DFT results

Calculations on TaPdS2 in R-3m (on the lattice of VPdS2) with PBEsol yield a mean distance to the nearest neighbour of 2.216 Å and a mean distance from the Ta site to its 6 nearest neighbours of 2.376 Å. With r2SCAN, we obtain for Ga2NAs in P-4m2, #115 (+3% shear strain between [110] and [001]) a mean distance to the nearest neighbour of 2.158 Å, a shortest distance from Ga to its first shell of neighbours of 2.023 Å and a longest distance from Ga to its first shell of neighbours of 2.374 Å. Calculations on Li2TiF6 in P-31m (+1.12% shear strain between [0001] and [1-100]) with r2SCAN yield a mean distance to the nearest neighbour of 1.904 Å, a shortest distance from Li to its first shell of neighbours of 1.993 Å and a longest distance from Li to its first shell of neighbours of 2.025 Å. Calculations on NaIrS2 in R-3m, #166 (on the lattice of AgIrS2) with r2SCAN yield a mean distance to the nearest neighbour of 2.369 Å and a mean distance from the Na site to its 2 nearest neighbours of 2.425 Å. Calculations on GaAl5P3As3 in Pmm2, #25 (on the lattice of GaAl5P3Sb3) with r2SCAN yield a mean distance to the nearest neighbour of 2.495 Å and a mean distance from the As site to its 4 nearest neighbours of 2.548 Å. Calculations on La3AuGa2 in P4/mmm, #123 (-2.25% biaxial strain in the (001) plane, other dimensions held) with r2SCAN yield a mean distance to the nearest neighbour of 3.210 Å, a shortest distance from Ga to its first shell of neighbours of 3.197 Å and a longest distance from Ga to its first shell of neighbours of 3.247 Å. With r2SCAN, we obtain for CaHfNbIr2 in I-4m2, #119 (on the lattice of CaTiNbIr2) a mean distance to the nearest neighbour of 2.699 Å and a mean distance from the Hf site to its 4 nearest neighbours of 2.580 Å. With HSE06, we obtain for HgF2 in Pnma (+3% uniaxial strain along [100], other dimensions held) a mean distance to the nearest neighbour of 2.283 Å, a shortest distance from F to its first shell of neighbours of 2.260 Å and a longest distance from F to its first shell of neighbours of 2.510 Å. Calculations on PtCu3 in Cmmm (on the lattice of PtPd3) with r2SCAN yield a mean distance to the nearest neighbour of 2.762 Å and a mean distance from the Cu site to its 12 nearest neighbours of 2.767 Å. Calculations on CsYIn2Br6 in R3, #146 (on the lattice of CsLaIn2Br6) with HSE06 yield a mean distance to the nearest neighbour of 2.988 Å and a mean distance from the Y site to its 6 nearest neighbours of 2.821 Å. With r2SCAN, we obtain for InGa2N2As in Imm2, #44 (+1.5% biaxial strain in the (001) plane, other dimensions held) a mean distance to the nearest neighbour of 2.125 Å, a shortest distance from As to its first shell of neighbours of 2.387 Å and a longest distance from As to its first shell of neighbours of 2.577 Å. Calculations on AuCd in R-3m, #166 (on the lattice of AuAg) with r2SCAN yield a mean distance to the nearest neighbour of 2.898 Å and a mean distance from the Cd site to its 12 nearest neighbours of 2.910 Å. With r2SCAN, we obtain for In5NP4 in R3m (+3% uniaxial strain along [0001], other dimensions held) a mean distance to the nearest neighbour of 2.457 Å, a shortest distance from In to its first shell of neighbours of 2.194 Å and a longest distance from In to its first shell of neighbours of 2.609 Å. Calculations on ordered Au2SnSe1.5S0.5Te in P1, #1 (on the lattice of Ag4Sn2Se3STe2) with PBEsol yield a mean distance to the nearest neighbour of 2.459 Å and a mean distance from the Au site to its 4 nearest neighbours of 2.758 Å. With r2SCAN, we obtain for Pt2Cu5Ni in I4/mmm, #139 (+2% biaxial strain in the (100) plane, other dimensions held) a mean distance to the nearest neighbour of 2.591 Å, a shortest distance from Cu to its first shell of neighbours of 2.591 Å and a longest distance from Cu to its first shell of neighbours of 2.643 Å. With r2SCAN, we obtain for Li3ClI2 in Imm2, #44 (+1.5% biaxial strain in the (001) plane, other dimensions held) a mean distance to the nearest neighbour of 2.539 Å, a shortest distance from Li to its first shell of neighbours of 2.396 Å and a longest distance from Li to its first shell of neighbours of 2.496 Å. With PBEsol, we obtain for YB2 (yttrium diboride) in I4/mmm, #139 (on the lattice of YC2) a mean distance to the nearest neighbour of 1.785 Å and a mean distance from the B site to its first shell of neighbours of 1.521 Å. Calculations on PdAl2 in Fm-3m, #225 (+3.6% biaxial strain in the (001) plane, other dimensions held) with r2SCAN yield a mean distance to the nearest neighbour of 2.618 Å, a shortest distance from Pd to its first shell of neighbours of 2.618 Å and a longest distance from Pd to its first shell of neighbours of 2.618 Å. With PBEsol, we obtain for CaSi2 (calcium disilicide) in P6/mmm, #191 (on the lattice of BaSi2) a mean distance to the nearest neighbour of 2.721 Å and a mean distance from the Ca site to its 12 nearest neighbours of 3.440 Å. Calculations on Ti2TaGe in Fm-3m, #225 (on the lattice of Ti2TaSn) with r2SCAN yield a mean distance to the nearest neighbour of 2.843 Å and a mean distance from the Ge site to its 8 nearest neighbours of 2.843 Å. Calculations on Cu2CdSiS4 in Pmn2_1, #31 (+1.5% uniaxial strain along [010], other dimensions held) with r2SCAN yield a mean distance to the nearest neighbour of 2.239 Å, a shortest distance from Cu to its first shell of neighbours of 2.303 Å and a longest distance from Cu to its first shell of neighbours of 2.336 Å. Calculations on Zr2InMg in P4/mmm, #123 (on the lattice of Zr2InAl) with r2SCAN yield a mean distance to the nearest neighbour of 3.059 Å and a mean distance from the Mg site to its 12 nearest neighbours of 3.090 Å. With r2SCAN, we obtain for β-aluminum titanate in Cmcm, #63 (+2.4% uniaxial strain along [010], other dimensions held) a mean distance to the nearest neighbour of 1.865 Å, a shortest distance from O to its first shell of neighbours of 1.845 Å and a longest distance from O to its first shell of neighbours of 2.150 Å. Calculations on ordered Al0.5In0.5Sc in Pmmm, #47 (on the lattice of MgSc2In) with r2SCAN yield a mean distance to the nearest neighbour of 3.127 Å and a mean distance from the Al site to its 12 nearest neighbours of 3.160 Å. Calculations on In3AlNP3 in Cm, #8 (+3.6% shear strain between [001] and [010]) with r2SCAN yield a mean distance to the nearest neighbour of 2.290 Å, a shortest distance from Al to its first shell of neighbours of 2.058 Å and a longest distance from Al to its first shell of neighbours of 2.464 Å. With r2SCAN, we obtain for CoInO4 in P2_1/c, #14 (on the lattice of IrInO4) a mean distance to the nearest neighbour of 1.926 Å and a mean distance from the Co site to its 6 nearest neighbours of 1.905 Å. With r2SCAN, we obtain for ZrCoZn in Cmcm, #63 (+1.6% uniaxial strain along [001], other dimensions held) a mean distance to the nearest neighbour of 2.576 Å, a shortest distance from Zr to its first shell of neighbours of 2.659 Å and a longest distance from Zr to its first shell of neighbours of 3.356 Å. Calculations on RhPb2 in I4/mcm (on the lattice of RhSn2) with PBEsol yield a mean distance to the nearest neighbour of 2.785 Å and a mean distance from the Pb site to its 15 nearest neighbours of 3.215 Å. With r2SCAN, we obtain for SnGe2N4 in Imma, #74 (+1.5% biaxial strain in the (010) plane, other dimensions held) a mean distance to the nearest neighbour of 1.980 Å, a shortest distance from N to its first shell of neighbours of 1.910 Å and a longest distance from N to its first shell of neighbours of 2.161 Å. Calculations on ordered Ca2CdSb0.5As0.5Bi in Cm, #8 (on the lattice of Ca4Zn2SbAsBi2) with r2SCAN yield a mean distance to the nearest neighbour of 2.924 Å and a mean distance from the Cd site to its first shell of neighbours of 3.055 Å. With r2SCAN, we obtain for TaGe in Cmcm, #63 (on the lattice of HfGe) a mean distance to the nearest neighbour of 2.704 Å and a mean distance from the Ta site to its 7 nearest neighbours of 2.780 Å. Calculations on Ta2TiSi3C6 in P3m1 (+2.4% shear strain between [0001] and [11-20]) with r2SCAN yield a mean distance to the nearest neighbour of 1.954 Å, a shortest distance from Si to its first shell of neighbours of 1.919 Å and a longest distance from Si to its first shell of neighbours of 1.949 Å.